First-principles data

When Ti4NbCo [P4/mmm] (+2.25% shear strain between [001] and [100]) is calculated with PBEsol, the lowest optical phonon at the zone centre (negative if imaginary) is 83.96 cm⁻¹.

When Ca2HP [P-3m1] is calculated with PET-MAD-S 1.6 (machine-learned potential), the energy of formation is -0.82 eV per atom.